DFT results

TiAu3Zn2 (space group P4/mmm), Cu substituting for Zn, 1 in 8 by r²SCAN+D3(BJ)-ATM => DOS within ~0.4 eV of EF 0.427 states/eV per atom, DOS spin polarization near EF 14.96 %, cell spin magnetic moment 4.144 μ_B, maximum site-projected spin moment 0.864 μ_B
Nb2Mn3Pt (space group P63/mmc), Pd substituting for Pt, 1 in 6 by r2SCAN meta-GGA => DOS within ~0.4 eV of EF 0.912 states/eV per atom
trigonal La6RhSb2 (space group P31m) by OFR2 => DOS within ~0.4 eV of EF 1.178 states/eV per atom
cubic CaLaAuGe (space group F-43m), Ge_{i}×, 32 atoms per supercell by r²SCAN+SOC => DOS within ~0.4 eV of EF 0.342 states/eV per atom
Ag10Zn2AsP (space group I4/mmm) by DFT (PBEsol) => DOS within ~0.4 eV of EF 0.325 states/eV per atom, polycrystalline shear modulus in the Voigt-Reuss-Hill approximation 25.93 GPa, polycrystalline Young's modulus (Hill) 71.56 GPa, ω_max(Γ) of the simulation cell 249.0 1/cm, formation energy referenced to the P4/mmm phases of Ag5ZnP and Ag5ZnAs 1.476 meV/atom, isotropic Poisson ratio (VRH) 0.380
tetragonal FePtPd3Ni3 (space group P-4m2) by DFT (PBEsol) => DOS within ~0.4 eV of EF 1.226 states/eV per atom, DOS spin polarization near EF -45.86 %, maximum site-projected spin moment 3.146 μ_B
trigonal SnSi4C3Ge2 (space group P3m1), C_{Ge}× (site 1 of 2), 30 atoms per supercell by DFT (PBEsol) => DOS within ~0.4 eV of EF 0.131 states/eV per atom
α-MoB2 (space group P6/mmm), N substituting for B, 1 in 16 by HSE06 hybrid DFT => DOS within ~0.4 eV of EF 0.261 states/eV per atom
kotulskite (palladium monotelluride), Pd_{i}×, 32 atoms per supercell by r2SCAN meta-GGA => DOS within ~0.4 eV of EF 0.514 states/eV per atom
tetragonal SrMg4Ge3 (space group P4/mmm) by HISS => DOS within ~0.4 eV of EF 0.091 states/eV per atom
tetragonal Nb5Se4 (space group I4/m), Pt_{Nb} (12-fold site), 10% Pt doping by DFT (PBEsol) => DOS within ~0.4 eV of EF 0.525 states/eV per atom
tetragonal Y2IrNiB2N2 (space group P-4m2), Y_{i}×, 32 atoms per supercell by r²SCAN+rVV10 => DOS within ~0.4 eV of EF 0.285 states/eV per atom
orthorhombic Au5In3 (space group Cmcm), H_{i}×, 32 atoms per supercell by DFT (PBEsol) => DOS within ~0.4 eV of EF 0.322 states/eV per atom
orthorhombic La2VRh3As4 (space group C222), Pb_{As} (site 2 of 3), substitution level 1/12 by r²SCAN+rVV10 => DOS within ~0.4 eV of EF 0.483 states/eV per atom, DOS spin polarization near EF 8.07 %, cell spin magnetic moment 7.061 μ_B, maximum site-projected spin moment 2.216 μ_B
orthorhombic Sc5Rh2Au (space group Fmmm), Au_{i}×, 32 atoms per supercell by r²SCAN-L => DOS within ~0.4 eV of EF 0.891 states/eV per atom
orthorhombic Ba5Ge2Bi (space group Fmmm) by DFT (PBEsol) => DOS within ~0.4 eV of EF 0.562 states/eV per atom
orthorhombic Ag2GeSbS4 (space group Pmn21) by SOGGA => DOS within ~0.4 eV of EF 0.138 states/eV per atom
orthorhombic Pd3Ag5 (space group Cmmm) by DFT (PBEsol) => DOS within ~0.4 eV of EF 0.437 states/eV per atom
monoclinic Au4In3Sn3Sb2 (space group Cm), Vac_{Au}× (next to 5 In and 3 Sb), 36 atoms per supercell by DFT (PBEsol) => DOS within ~0.4 eV of EF 0.423 states/eV per atom
Sc8Ge3BiTe4 (space group R-3m), neutral Te vacancy (site 2 of 2), 32-atom cell by r2SCAN meta-GGA => DOS within ~0.4 eV of EF 0.364 states/eV per atom
cubic Ba3Nb4O12 (space group Im-3m), Vac_{Ba}×, 38 atoms per supercell by HSE06 hybrid DFT (remark: doubtful: the k-mesh, or the interpolation on it, may be too coarse) => DOS within ~0.4 eV of EF 0.141 states/eV per atom
tetragonal AuAg2GeSe4 (space group I-4) by AM05 => DOS within ~0.4 eV of EF 0.506 states/eV per atom
tetragonal PdAuIn4 (space group P4/mmm), B_{i}×, 24 atoms per supercell by DFT (PBEsol) => DOS within ~0.4 eV of EF 0.323 states/eV per atom
orthorhombic BaLaSiGe (space group Cmc21) by r2SCAN meta-GGA => DOS within ~0.4 eV of EF 0.649 states/eV per atom, formation energy referenced to the Cmcm phases of BaLaSi2 and BaLaGe2 7.611 meV/atom